Task: estimate the transition-state theory on optB88-vdW//r2SCAN+rVV10 (no better than guessing on published processes) result for the initial uptake of tetrakis(tert-butoxo)hafnium after the inhibitor 3-hexyne (100 Pa; a full layer wherever it stays) on clean copper (111) versus OH-terminated amorphous HfO2 (6.7 OH/nm²) (precursor at 10 Pa) (remark: r2SCAN+rVV10 missed its lab check on sticking probabilities; first steps on ideal surfaces, not a film's selectivity; one patch of a glass that a learned potential made; this approach missed its lab check on selectivity; uptake on Cu(111) is rough).
Answer: decadic logarithm of the uptake rate ratio r(Cu(111))/r(HfO2) at 150 °C -0.5